DFT results

HSE06 predicts that Hf on Al's site next to N on O's site in rhombohedral LaAlO3 (R-3c) (remark: Hf_Al–N_O(+5) is lower with its parts further apart; Hf_Al–N_O(+5) may not be converged; shallow levels aren't counted) has a highest stable charge of 5 e.